First-principles data

## chalcostibite CuS$_{2}$Sb (102) surface, terminated by S over 2 Cu, from the bulk band edges
HSE06 results
electron affinity: 3.8 eV
expt.: CuS2Sb (Pnma): electron affinity 3.43 eV (XPS)